Calculated properties

| Compound | Symmetry | System | Method | Remark | Result |
|---|---|---|---|---|---|
| AlCoCu₂ | C2/m | (010) facet, 6.7 Å film | HSE06 hybrid DFT | - | N(E) within ~0.2 eV of EF 0.272 states/eV per atom; spin polarization near EF 1.64 %; largest atomic spin magnetic moment 1.875 μ_B |
| MgZn₂ | C2/c | (001) facet, 12.1 Å film | DFT (PBEsol) | - | N(E) within ~0.2 eV of EF 0.269 states/eV per atom |
| Ca₃Zn | Pnma | (010) facet, 14.9 Å film | vdW-DF-cx | - | N(E) within ~0.2 eV of EF 0.988 states/eV per atom |
| CrMo₂N₄V | P-6m2 | (11-20) facet, 6.9 Å film | mBEEF | - | N(E) within ~0.2 eV of EF 0.636 states/eV per atom |
| Co2Pt3 | I4/mmm | (110) surface, 5.7 Å film | HSE12s | - | N(E) within ~0.2 eV of EF 0.366 states/eV per atom; spin polarization near EF -38.54 %; largest atomic spin magnetic moment 2.704 μ_B |
| CrPPd | P-62m | - | rev-vdW-DF2+SOC | - | N(E) within ~0.2 eV of EF 0.397 states/eV per atom; largest atomic spin magnetic moment 3.000 μ_B; maximum absolute local orbital moment 0.018 μ_B |
| CoRuY₂ | - | (110)-cut slab, about 7 Å thick, with Cu for the outermost Co | HSE06 hybrid DFT | - | N(E) within ~0.2 eV of EF 0.569 states/eV per atom |
| NiTiZr₂ | P4mm | (110) facet, 8.7 Å film | HSEsol | - | N(E) within ~0.2 eV of EF 0.541 states/eV per atom |
| Y3NiGa3Si2 | P-62m | (10-10) surface, 17.6 Å film | r2SCAN meta-GGA | - | N(E) within ~0.2 eV of EF 0.413 states/eV per atom |
| RhSb | Pnma | (001) facet, 12.6 Å film | r2SCAN+SOC | - | N(E) within ~0.2 eV of EF 0.396 states/eV per atom |
| BaCa₈Sr₄ | C2/m | (110) facet, 10.3 Å film | r2SCAN meta-GGA | - | N(E) within ~0.2 eV of EF 1.320 states/eV per atom |
| NNi₆Pd₂ | - | (111)-cut slab, about 8 Å thick (on the ordered crystal's own axes), with V for the outermost Ni | r2SCAN meta-GGA | - | N(E) within ~0.2 eV of EF 1.132 states/eV per atom |
| Pt5PdCu6 | P2/m | (001) surface, 6.5 Å film | HSE12s | - | N(E) within ~0.2 eV of EF 0.340 states/eV per atom |
| Au₃Pd₄ | Immm | (010) facet, 9.9 Å film | HSE06 hybrid DFT | - | N(E) within ~0.2 eV of EF 0.482 states/eV per atom |
| IrNiY₂ | P2₁/m | (010) facet, 6.1 Å film | vdW-DF | - | N(E) within ~0.2 eV of EF 0.734 states/eV per atom |
| SeSiU | I4/mmm | (100) facet, 3.9 Å film | r2SCAN meta-GGA | - | N(E) within ~0.2 eV of EF 0.829 states/eV per atom; spin polarization near EF 47.34 %; largest atomic spin magnetic moment 2.167 μ_B |
| CoNi₃ | R-3m | (11-20) facet, 6.1 Å film | HSE06 hybrid DFT | - | N(E) within ~0.2 eV of EF 0.183 states/eV per atom; spin polarization near EF -1.05 %; largest atomic spin magnetic moment 2.232 μ_B |
| FeGa₅Ru₄ | P4/mmm | (101) facet, 11.7 Å film | N12 | - | N(E) within ~0.2 eV of EF 0.854 states/eV per atom; spin polarization near EF -7.70 %; largest atomic spin magnetic moment 1.904 μ_B |
| Ag₃BaSn | I4mm | (100) facet, 5.0 Å film | HSE06 hybrid DFT | - | N(E) within ~0.2 eV of EF 0.435 states/eV per atom |
| GeIrMnRu | F-43m | (110) facet, 4.2 Å film | r2SCAN meta-GGA | doubtful | N(E) within ~0.2 eV of EF 0.847 states/eV per atom; spin polarization near EF 46.59 %; largest atomic spin magnetic moment 4.098 μ_B |
| IrAg2Zn8 | Immm | (010) surface, 10.1 Å film | OFR2 | doubtful | N(E) within ~0.2 eV of EF 0.313 states/eV per atom |
| Sc4Rh2CoPd | R-3m | (10-10) surface, 5.2 Å film | r2SCAN meta-GGA | - | N(E) within ~0.2 eV of EF 0.679 states/eV per atom |
| Au₄Bi₂Ge | P2₁/m | (110) facet, 9.0 Å film | mTASK | - | N(E) within ~0.2 eV of EF 0.261 states/eV per atom |
| Ga3AlN2As2 | Cm | - | MS0 | - | N(E) within ~0.2 eV of EF 0.111 states/eV per atom |